Calculated properties

NaAlO$_{2}$(010) surface (Pna2$_{1}$), O termination above NaAl, from the bulk band edges
functional: r²SCAN
ionization energy: 6.6 eV

sinnerite (Cu$_{6}$As$_{4}$S$_{9}$), iron on the arsenic site, site 1a at 0.87 0.29 0.37
functional: r2SCAN with HSE06 band edges
remark: further charges may be stable
PL FWHM (300 K, hole capture, initial charge -2): 0.24 eV

ZrW2O8 (P213), Al on Zr's site
functional: HSE06
remark: further charges may be stable
(−/0) charge transition level above the VBM: 1.32 eV
(−/0) charge transition level below the CBM: 3.86 eV

BaSrCa$_{2}$Se$_{4}$(31$\bar{1}$) surface (P2/m), BaSrCa$_{2}$Se$_{4}$ termination above BaSrCa$_{2}$Se$_{4}$, from the bulk band edges
functional: HSE06
ionization energy: 5.1 eV